DFT results

With detailed balance with unit sticking on rev-vdW-DF2, we obtain for Hdmap adsorbed on Al-terminated θ-CuAl2(001) (Hdmap: 1-dimethylamino-2-propanol) (remark: this method missed its lab check on binding energies) a log10 k_des(200 °C) in s⁻¹ of 6.0, a log10 k_des(300 °C) in s⁻¹ of 8.2 and a log10 k_des(400 °C) in s⁻¹ of 9.7.
Calculations on cyclo[CH2CH2CH2CH2CH2] adsorbed on Mo/N-terminated β-Mo2N(001) with detailed balance with unit sticking on rev-vdW-DF2 (remark: this method missed its lab check on binding energies) yield a log10 k_des(200 °C) in s⁻¹ of 9.6, a log10 k_des(300 °C) in s⁻¹ of 10.7 and a log10 k_des(400 °C) in s⁻¹ of 11.4.